When Ga8CuMg2 (Cmmm) is calculated with hybrid DFT (HSE06), the density of states within about 0.4 eV of the Fermi level is 0.311 states/eV per atom.

We ran HSE12 on ordered In0.5Al0.5Se0.875S0.125 (Pm) and found that its computed band gap is 1.48 eV.

We ran r2SCAN+SOC on a neutral Y vacancy in YCuIn5 (P4/mmm) (28-atom cell, from the pure elements) (remark: doubtful) and found that its defect formation energy is 2.09 eV.

We ran DFT (PBEsol) on the neutral Pt vacancy (8-fold site) in Pt3TaCa2Ge4 (P-4m2) (30-atom cell, from the pure elements) and found that its defect formation energy is 2.93 eV.

When Al substituting for Sn (site 1 of 2) in ZrSnS3Se (P3m1) (1 in 6) is calculated with MACE-MPA-0+D3(BJ) (machine-learned potential), the substitution energy is -0.83 eV.

When Ga substituting for Ti in WTiO5 (Pmm2) (12.5% Ga) is calculated with DFT (r2SCAN), the lattice constant a is 3.798 Å, the lattice constant b is 12.66 Å, the lattice constant c is 3.807 Å, the mean distance from the doped site to its 2 nearest neighbours is 1.841 Å and the change in volume per atom is -0.234 %.

We ran HSEsol on a (110)-cut slab of AlMoTi2 (about 14 Å thick, with Ta for the outermost Ti) and found that its computed band gap is 0.00 eV.

We ran HSE06+D3(BJ) on In3Se4 (R-3m) (remark: doubtful: it includes the strain energy of another functional's geometry) and found that its energy of formation is -0.61 eV/atom.